Formula	Case	Theory	Remark	Ga 2p binding energy relative to the average for gallium in the defect-free film [eV]
amorphous gallium zinc oxide with an atomic Ga:Zn ratio of 5:1	Ga atom (with a share of the trapped electrons; neighbours O at 1.90, 1.91 and 1.91 Å; nearest metal Ga at 2.47 Å; 1.51 Å from the defect) at an O vacancy with one H 2.8 Å away (charge -1; as H on metal; the missing O was bonded to 3 Ga; the metals nearest to the vacant site are Ga at 1.5 Å, Ga at 1.6 Å, Ga at 2.3 Å, Ga at 2.9 Å and Ga at 3.1 Å)	HSE06 ΔSCF on r2SCAN geometries	not checked against measurements; a learned potential made the glass; metals trap two of the electrons; without the cell's charged background, about 0.2 eV higher per unit of positive charge	-0.77